Computed values

When Ga2Te3 (Cc) is calculated with G₀W₀@r²SCAN (with r²SCAN's spin-orbit coupling added), the theoretical G0W0+SOC direct band gap is 1.57 eV and the theoretical G0W0+SOC direct–fundamental gap difference is 0.14 eV.
When monoclinic Cu5Ni2La5 (C2/m) is calculated with r2SCAN meta-GGA, the net spin moment is 0.00 μB/atom.
When monoclinic Al35VAs18P18 (Pm) is calculated with r²SCANh (remark: the magnetic order is undecided), the net spin moment is 0.03 μB/atom.
When cubic Pd3SmS4 (211) (Pm-3n) is calculated with r2SCAN meta-GGA, the vacuum work function is 5.06 eV.
When orthorhombic Al2SrTe2Se2 (Cccm) is calculated with r²SCAN+rVV10, the elastic shear modulus is 15 GPa and the E-modulus is 38 GPa.
When cubic SiC2N4 (Pn-3m) is calculated with r²SCAN+rVV10, the net spin moment is 0.00 μB/atom.
When trigonal TaGa3Ba3Si2O14 (P321) is calculated with HSE06 hybrid DFT, the enthalpy of formation is -2.78 eV per atom.
We ran PET-MAD corrected by r²SCAN, by classical dynamics at 300 K on hexagonal Ga3Lu5 (P6_3/mcm) (temperature: 1200) and found that its linear expansion coefficient α at 300 K from MD with a DFT-corrected force field is 12.9 ppm/K.